First-principles data

## wurtzite ZnO, substitutional Ir impurity at the Zn site (IrZn), charge +1, spin 1, about Cs symmetry, nucleus: Zn with 4 O at 1.95 to 1.96 Å, 3.4 Å from the atom with the most spin, mean of 2 alike
hybrid DFT (HSE06) results
quadrupole coupling constant of ⁶⁷Zn: 8.57 MHz
quadrupole asymmetry parameter: 0.08
Voronoi spin population of the atom: 0.010 electrons
spin-up minus spin-down s occupation in the atom's PAW sphere: 0.002 electrons
net p-electron spin within the atom's projector augmented-wave sphere: 0.003 electrons
d-orbital spin population in the atom's PAW sphere: 0.005 electrons

## amorphous In-Ga-Zn oxide (In:Ga:Zn = 1:3:6), Zn atom (bonded to 4 O; 3.86 Å from the defect) at interstitial H (charge -1; as H on metal; nearest metals Zn at 1.6 Å, Zn at 1.8 Å, Ga at 2.5 Å, Zn at 3.1 Å and Zn at 3.3 Å)
HSE06 on r²SCAN geometries results
remark: such values missed their lab check; a learned potential made the glass; usually not the lowest form at this charge
QCC C_Q for Zn-67: -18.1 MHz

## amorphous Al₂O₃ with a surface OH density of 7.2 nm⁻², N atom (bonded to 2 C and Hf; accepting an H bond from O; one of 4 alike) of intact adsorbed Hf(NEt2)4, coverage 0.45 per nm²
PBEsol ΔSCF on r²SCAN+rVV10 geometries results
remark: not checked against measurements; one small patch, and a learned potential made the glass; the surface is metastable, as it has a lower form; at best metastable, as a reacted form is lower
N 1s binding energy shift with respect to N bonded to 2 C and Hf in gas-phase tetrakis(diethylamido)hafnium: -0.81 eV

## Sr-substituted polar orthorhombic Hf₀.₅Zr₀.₅O₂ with Sr on 3.12% of cation sites and 1.56% of the O sites vacant to compensate it, (001) film at -2% biaxial strain, one quasi-random Zr16Hf15SrO63 cell, uniform polarization reversal with oxygen crossing the cation planes, through Pbcm
HSE06 on r²SCAN+rVV10 geometries results
calculated bandgap (at the transition state): 4.97 eV

## individual aluminum atom adsorbed on the (111) surface of gold under an equibiaxial compressive strain of 3%
DFT-PBEsol results
remark: the same calculation in r2SCAN+rVV10 missed its lab check on metal adatoms
adsorption energy relative to the free atom (negative = bound): -3.739 eV

## clean rutile SnO₂ (110) surface, ordered monolayer of the amine C8H19N (R-NH2 → RNH2*, R = octyl), 3.11 molecules per nm², 2 per cell
optB88-vdW on rev-vdW-DF2 geometries results
remark: not checked against measurements; sensitive to the slab's thickness
energy change per molecule on reaction of the gas with the uncoated surface (negative if energy is released): -2.68 eV

## uncovered W(110) surface, reaction O2 → O* + O* (dissociative adsorption), 1.13 nm² cell
r²SCAN+rVV10 results
remark: this method missed its lab check on barriers; no saddle was found
energy barrier measured from the start of the path: 0.00 eV

## the aqueous cleavage of the Si-O bond of Si(CH3)(OH)2-OSi(OH)3 (a cluster model of a low-k organosilicate) by two HF, 3 further explicit waters, etchant at 1 mol/L, its parts already together, associative path
ωB97M-V/SMD//B3LYP-D4 results
remark: this method missed its lab check
complexation free energy at 25 °C (reactant complex minus separated reactants): 18.3 kJ/mol
activation free energy from the separated reactants to the first transition state (Si–F bond formation) at 25 °C: 66.7 kJ/mol
ΔG_IM relative to the sum of the isolated reactants (adduct intermediate, T = 25 °C): 60.0 kJ/mol
Gibbs free energy of the product complex relative to the separated reactants at 25 °C: 8.5 kJ/mol